Within ωB97M-V//ωB97X-D3(BJ), the gas-phase dissociative ionization e⁻ + MoO2Cl(NEt2) → MoOCl(NEt2)⁺ + O + 2 e⁻ (remark: not checked against measurements) is found to have a thermodynamic threshold energy at 0 K of 13.63 eV.

dissociative ionization of gaseous SiCl$_2$(C$_2$H$_4$) into SiCl(C$_2$H$_4$) + Cl⁺ + 2 e⁻ by electron impact was studied in ωB97M-V//ωB97X-D3(BJ) (remark: not checked against measurements), where its thermodynamic threshold energy at 0 K equals 17.53 eV.

the gas-phase ion-pair formation e⁻ + PH2(OMe) → PH(OMe)⁺ + H⁻ + e⁻ was studied in ωB97M-V//ωB97X-D3(BJ) (remark: not checked against measurements), where its thermodynamic threshold energy at 0 K equals 10.31 eV.

the gas-phase dissociative ionization e⁻ + In(OH)2 → In(OH) + OH⁺ + 2 e⁻ was studied in ωB97M-V//ωB97X-D3(BJ) (remark: not checked against measurements), where its thermodynamic threshold energy at 0 K equals 14.69 eV.

Within PBE0-D3(BJ)//ωB97X-D3(BJ), the gas-phase ion-pair formation e⁻ + SnMe(vinyl) → Sn(vinyl)⁺ + CH3⁻ + e⁻ (remark: not checked against measurements) is found to have a thermodynamic threshold energy at 0 K of 9.14 eV.

Within PBE0-D3(BJ)//ωB97X-D3(BJ), the gas-phase dissociative ionization e⁻ + BCl2(NCO) → BCl(NCO)⁺ + Cl + 2 e⁻ (remark: not checked against measurements) is found to have a thermodynamic threshold energy at 0 K of 12.03 eV.

Within PBE0-D3(BJ)//ωB97X-D3(BJ), the gas-phase dissociative electron attachment e⁻ + ScCl2(SH) → ScCl2 + SH⁻ (remark: not checked against measurements) is found to have a thermodynamic threshold energy at 0 K of 1.81 eV.

the gas-phase ion-pair formation e⁻ + Mo(C4H6)(CO)2 → Mo(CO)2⁻ + 1,3-C4H6⁺ + e⁻ (ligand: butadiene) was studied in ωB97M-V//ωB97X-D3(BJ) (remark: not checked against measurements), where its thermodynamic threshold energy at 0 K equals 10.64 eV.

the EI fragmentation Cr(OH)$_2$ + e⁻ → [OH]⁺ + Cr(OH) + 2e⁻ (gas phase) was studied in ωB97M-V//ωB97X-D3(BJ) (remark: not checked against measurements), where its thermodynamic threshold energy at 0 K equals 17.08 eV.

Within r2SCAN-D4//ωB97X-D3(BJ), the gas-phase ion-pair formation e⁻ + GaMe3(CO) → GaMe3⁻ + CO⁺ + e⁻ (remark: not checked against measurements) is found to have a thermodynamic threshold energy at 0 K of 14.08 eV.

Within B2GP-PLYP-D3(BJ)//ωB97X-D3(BJ), the gas-phase dissociative electron attachment e⁻ + EtPO3H2 → CH3CHP(O)(OH)2⁻ + H (parent molecule: ethylphosphonic acid) (remark: not checked against measurements) is found to have a thermodynamic threshold energy at 0 K of 2.65 eV.

Within ωB97M-V//ωB97X-D3(BJ), dissociative ionization of gaseous SiHCl$_2$Br into SiHClBr + Cl⁺ + 2 e⁻ by electron impact (remark: not checked against measurements) is found to have a thermodynamic threshold energy at 0 K of 17.72 eV.

Within PBE0-D3(BJ)//ωB97X-D3(BJ), the gas-phase dissociative electron attachment e⁻ + EtCOMe → CH3CH2C(O)CH2⁻ + H (parent molecule: 2-butanone) (remark: not checked against measurements) is found to have a thermodynamic threshold energy at 0 K of 2.31 eV.

Within B2GP-PLYP-D3(BJ)//ωB97X-D3(BJ), dissociative ionization of gaseous SiOCl(OH) into SiCl(OH) + O⁺ + 2 e⁻ by electron impact (remark: not checked against measurements) is found to have a thermodynamic threshold energy at 0 K of 19.18 eV.

the gas-phase dissociative ionization e⁻ + In(EtCp)Me2 → InMe2 + EtCp⁺ + 2 e⁻ was studied in B2GP-PLYP-D3(BJ)//ωB97X-D3(BJ) (remark: not checked against measurements; a ground state's spin is unsure), where its thermodynamic threshold energy at 0 K equals 10.48 eV.

Within r2SCAN-D4//ωB97X-D3(BJ), the gas-phase dissociative ionization e⁻ + HfMeF3 → HfMeF2⁺ + F + 2 e⁻ (remark: not checked against measurements) is found to have a thermodynamic threshold energy at 0 K of 14.37 eV.